GGA-PBE gives rhombohedral Cd₂SSe (space group R3̄m) (remark: doubtful) an average DOS within approximately ±0.2 eV of the Fermi level of 0.103 states/eV per atom.

GGA-PBE predicts that monoclinic HfTa₃C₄ (space group C2/m) has an average DOS within approximately ±0.2 eV of the Fermi level of 0.285 states/eV per atom.

LDA gives orthorhombic Ag₂InSb (space group Pmma) an average DOS within approximately ±0.2 eV of the Fermi level of 0.351 states/eV per atom.

r²SCAN predicts that tetragonal TaNbC₂ (space group P4/mmm) has an average DOS within approximately ±0.2 eV of the Fermi level of 0.316 states/eV per atom and a mean carrier speed at the Fermi energy of 9.177 10⁵ m/s.

GGA-PBE gives orthorhombic FeCoNi (space group Imm2) (uniaxially strained by +2% along [100]) an average DOS within approximately ±0.2 eV of the Fermi level of 1.128 states/eV per atom, a mean carrier speed at the Fermi energy of 2.430 10⁵ m/s, a DOS spin polarization near EF of -71.00 % and a maximum local spin moment of 2.562 μB.

GGA-PBE predicts that CPb3 (space group P-4m2) (+2% biaxial strain in the (001) plane) has an average DOS within approximately ±0.2 eV of the Fermi level of 0.561 states/eV per atom, a mean carrier speed at the Fermi energy of 6.405 10⁵ m/s and a direction-averaged in-plane stress σip (positive for tension) of 1.075 GPa.

LDA predicts that tetragonal Fe₂CoMn (space group P4/mmm) has an average DOS within approximately ±0.2 eV of the Fermi level of 1.550 states/eV per atom, a mean carrier speed at the Fermi energy of 2.863 10⁵ m/s and a maximum local spin moment of 0.001 μB.

GGA-PBEsol predicts that tetragonal MnFeNi₆ (space group P4/mmm) has an average DOS within approximately ±0.2 eV of the Fermi level of 0.762 states/eV per atom, a DOS spin polarization near EF of -36.13 % and a maximum local spin moment of 3.213 μB.

r²SCAN gives tetragonal TiAl₃ (space group P4/mmm) an average DOS within approximately ±0.2 eV of the Fermi level of 0.732 states/eV per atom and a mean carrier speed at the Fermi energy of 4.252 10⁵ m/s.

GGA-PBE predicts that monoclinic Ru₂FeNi (space group C2/m) (ε_biax = -2.4% in the (001) plane) has an average DOS within approximately ±0.2 eV of the Fermi level of 1.105 states/eV per atom, a mean carrier speed at the Fermi energy of 3.602 10⁵ m/s, a DOS spin polarization near EF of 2.74 % and a maximum local spin moment of 1.982 μB.

GGA-PBEsol gives orthorhombic Ti₃ZrSi₄ (space group Pmmm) an average DOS within approximately ±0.2 eV of the Fermi level of 0.570 states/eV per atom.

GGA-PBEsol predicts that hexagonal WCrSb₂ (space group P6̄m2) (at the lattice parameters of WMoSb₂) has an average DOS within approximately ±0.2 eV of the Fermi level of 0.839 states/eV per atom, a mean carrier speed at the Fermi energy of 2.270 10⁵ m/s, a DOS spin polarization near EF of 1.67 % and a maximum local spin moment of 2.682 μB.

GGA-PBE predicts that trigonal Ag₂CuGe (space group P3m1) (P = 5 GPa) (remark: doubtful: the k-mesh, or the interpolation on it, may be too coarse) has an average DOS within approximately ±0.2 eV of the Fermi level of 0.325 states/eV per atom and a mean carrier speed at the Fermi energy of 9.069 10⁵ m/s.

r²SCAN predicts that L12 Pt₃In (remark: doubtful) has an average DOS within approximately ±0.2 eV of the Fermi level of 0.730 states/eV per atom.

GGA-PBE gives rhombohedral Hf₂Si₃C₄Ge (space group R3m) (ε_biax = -1.5% in the (0001) plane) an average DOS within approximately ±0.2 eV of the Fermi level of 0.182 states/eV per atom.

GGA-PBE predicts that TiN (uniaxially strained by -3% along [001]) has an average DOS within approximately ±0.2 eV of the Fermi level of 0.419 states/eV per atom, a mean carrier speed at the Fermi energy of 7.064 10⁵ m/s, an energy difference ΔE with respect to the unstrained lattice of 17.40 meV atom⁻¹ and a uniaxial stress (tension positive) of -19.57 GPa.

LDA predicts that A15 V3Ga (space group Pm-3n) has an average DOS within approximately ±0.2 eV of the Fermi level of 1.925 states/eV per atom and a maximum local spin moment of 0.000 μB.

AM05 predicts that hexagonal CoBi (space group P6₃/mmc) has an average DOS within approximately ±0.2 eV of the Fermi level of 0.957 states/eV per atom and a mean carrier speed at the Fermi energy of 3.786 10⁵ m/s.

MS2 predicts that HfNbAs4 (space group Cm) has an average DOS within approximately ±0.2 eV of the Fermi level of 0.325 states/eV per atom.

r²SCAN predicts that TaVWN3 (space group Amm2) (+2.4% uniaxial strain along [001], other dimensions held) has an average DOS within approximately ±0.2 eV of the Fermi level of 0.445 states/eV per atom, an energy difference ΔE with respect to the unstrained lattice of 11.16 meV atom⁻¹ and a uniaxial stress (tension positive) of 14.89 GPa.

GGA-PBE predicts that hexagonal MoRu₃ (space group P6̄m2) has an average DOS within approximately ±0.2 eV of the Fermi level of 0.983 states/eV per atom and a mean carrier speed at the Fermi energy of 4.646 10⁵ m/s.

GGA-PBE predicts that tetragonal GeInSbS₄ (space group I4̄m2) has an average DOS within approximately ±0.2 eV of the Fermi level of 0.136 states/eV per atom.

PBE+D3(BJ) predicts that YNbSe4 (space group P-6m2) (on the lattice of ScNbSe4) has an average DOS within approximately ±0.2 eV of the Fermi level of 1.008 states/eV per atom.

r²SCAN gives rhombohedral GaSnAs₂ (space group R3̄m) (P = 7.5 GPa) an average DOS within approximately ±0.2 eV of the Fermi level of 0.304 states/eV per atom.